Calculations on the (02-21) surface of MgNi6Si4 (space group R-3m) (no spin) with DFT-r2SCAN yield a surface energy σ of 1.52 J m-2.
Calculations on rhombohedral ZnGeBiAs (space group R3m) with r2SCAN+rVV10 yield an E_form of 0.15 eV per atom.